| Crystal | Case | Functional | Metastable transition level above valence band (-2/-3) [eV] | Metastable transition level below conduction band (-2/-3) [eV] |
|---|---|---|---|---|
| m-hafnium oxide | lanthanum-for-hafnium substitution complexed with a strontium-for-hafnium substitution (La_Hf–Sr_Hf) | hybrid DFT (HSE06) | 1.34 | 4.35 |